{"formula": "monoclinic ZrO2", "sg": "P21/c", "case": "Ta on Zr's site next to a vacancy of O, charge 0, spin 1/2, on the O site with 4 Zr at a mean 2.21 Å, about C1 symmetry, nucleus: Zr with 7 O at 2.04 to 2.27 Å, 3.58 Å from the atom with the most spin", "xc": "HSE", "remark": "hardly checked against measurements for such a metal; the isotropic part lacks core polarization", "axial ⁹¹Zr hyperfine coupling b (A∥ = a + 2b) [MHz]": 0.45}
{"formula": "HfZrO4", "sg": "Pc", "case": "W on Hf's site next to a vacancy of O, polar orthorhombic phase, Hf and Zr in alternate (001) planes, charge -1, spin 1/2, on the O site with 1 Hf and 2 Zr at a mean 2.11 Å, about C1 symmetry, nucleus: Zr with 6 O at 2.02 to 2.27 Å, 3.1 Å from the atom with the most spin", "xc": "r²SCAN on HSE06 geometries", "remark": "hardly checked against measurements for such a metal; this charge is never the stable one; the ground state is unsure; the isotropic part lacks core polarization; in a test radical the isotropic part was over 25% off the all-electron value", "axial ⁹¹Zr hyperfine coupling b (A∥ = a + 2b) [MHz]": -2.16}
{"formula": "sapphire (Al2O3)", "case": "nearest-neighbor La_Al–Zr_Al pair, charge 0, spin 1/2, about C3 symmetry, nucleus: Zr with 6 O at 2.08 to 2.13 Å, part of the defect and with the most spin", "xc": "PBEsol on HSE06 geometries", "remark": "hardly checked against measurements for such a metal; the orbital term is left out, and may be large; the isotropic part lacks core polarization", "axial ⁹¹Zr hyperfine coupling b (A∥ = a + 2b) [MHz]": -18.6}
{"formula": "AlN", "case": "nearest-neighbor O_N–Zr_Al pair, charge -1, spin 1/2, about Cs symmetry, nucleus: Zr with 1 O at 2.11 Å and 4 N at 2.11 to 2.80 Å, part of the defect and with the most spin", "xc": "DD-PBE0 on HSE06 geometries", "remark": "hardly checked against measurements for such a metal; the orbital term is left out, and may be large; the isotropic part lacks core polarization", "axial ⁹¹Zr hyperfine coupling b (A∥ = a + 2b) [MHz]": 15.4}
{"formula": "ZrSiO4", "sg": "I41/amd", "case": "F on O's site next to P on Si's site, charge -1, spin 1/2, about C1 symmetry, nucleus: Zr with 7 O at 2.14 to 2.33 Å and 1 F at 2.18 Å, with the most spin", "xc": "PBEsol on HSE06 geometries", "remark": "hardly checked against measurements for such a metal; this charge is never the stable one; the orbital term is left out, and may be large; the isotropic part lacks core polarization", "axial ⁹¹Zr hyperfine coupling b (A∥ = a + 2b) [MHz]": 10.2}